{"formula": "Cd2SbAsS4Br2", "sg": "Cm", "xc": "r2SCAN+rVV10+SOC", "hole eff. mass (directional harmonic avg.) [m_e]": 1.072}
{"formula": "C2Si3", "sg": "R3m", "xc": "r2SCAN", "density of states N(E) averaged over approximately E_F ± 0.2 eV [states/eV per atom]": 0.135}
{"formula": "RbIF", "sg": "I4/mmm", "xc": "HISS", "cell volume per atom [Å3/atom]": 30.5}
{"formula": "argutite (GeO2)", "case": "+1% uniaxial strain along [110]", "xc": "PBEsol", "strain energy per atom [meV per atom]": 1.013, "uniaxial tensile stress (negative in compression) [GPa]": 3.948}
{"formula": "BaZn2GeSi", "sg": "I4mm", "xc": "r2SCAN", "remark": "without LO-TO splitting", "ω_max(Γ) [cm^-1]": 309}
{"formula": "NaLaSSe", "sg": "R3m", "xc": "PET-OMat-S (machine-learned potential)", "softest optical mode frequency at q = 0 (negative if unstable) [cm^-1]": 98.67, "average lattice thermal conductivity at room temperature [W/m·K]": 2.146, "phonon thermal conductivity κ_ph in the plane normal to c at room temperature [W/m·K]": 2.752, "c-axis κ_lat at room temperature [W/m·K]": 0.934, "direction-averaged lattice contribution to the thermal conductivity at room temperature with every element isotopically pure [W/m·K]": 2.156}
{"formula": "PdNi2Ga", "sg": "P4/mmm", "case": "+1.6% biaxial strain in the (110) plane", "xc": "r2SCAN", "a-axis length [Å]": 3.657, "cell length c [Å]": 3.770, "density [g/cc]": 9.670, "mean nearest-neighbour distance [Å]": 2.550, "shortest Ga–neighbor distance in the first coordination shell [Å]": 2.550, "longest Ga–neighbour distance in the first coordination sphere [Å]": 2.626}
{"formula": "Pd3Cd2", "sg": "I4/mmm", "xc": "SCAN+rVV10", "cell volume per atom [Å3/atom]": 16.2}
{"formula": "BaAuSn", "sg": "P-6m2", "xc": "WC", "density of states N(E) averaged over approximately E_F ± 0.2 eV [states/eV per atom]": 0.675, "average band velocity magnitude at E_F [10⁵ m/s]": 4.268}
{"formula": "B5Bi2As2Sb", "sg": "R3m", "xc": "PBEsol", "hole eff. mass (directional harmonic avg.) [m_e]": 0.185, "G_H [GPa]": 84.26, "Hill-averaged Young's modulus [GPa]": 199.1, "elastic stiffness constant C11 [GPa]": 222.8, "elastic stiffness constant C12 [GPa]": 47.83}
{"formula": "CsRbHgO2", "sg": "I4mm", "xc": "LDA", "calculated lowest direct band-gap energy E_dir [eV]": 2.000}
{"formula": "Ta6O", "sg": "C2/m", "xc": "r2SCAN", "density of states N(E) averaged over approximately E_F ± 0.2 eV [states/eV per atom]": 0.490}
{"formula": "In2GaTe3", "sg": "P-3m1", "case": "+2% biaxial strain in the (0001) plane", "xc": "vdW-DF2", "density of states N(E) averaged over approximately E_F ± 0.2 eV [states/eV per atom]": 0.515, "avg. in-plane stress (+ = tension) [GPa]": 0.903}
{"formula": "NaAgO2", "sg": "C2/m", "xc": "DD-RSH-CAM", "calculated lowest direct band-gap energy E_dir [eV]": 3.889}
{"formula": "YRuSi", "sg": "P-6m2", "xc": "r2SCAN", "ρλ perpendicular to the c-axis [10⁻¹⁶ Ω m²]": 12.17, "ρ × λ parallel to the c axis [10⁻¹⁶ Ω m²]": 13.15}
{"formula": "TiCoZn", "sg": "Cmcm", "xc": "HSE06", "Debye temperature derived from elastic moduli [K]": 422.9}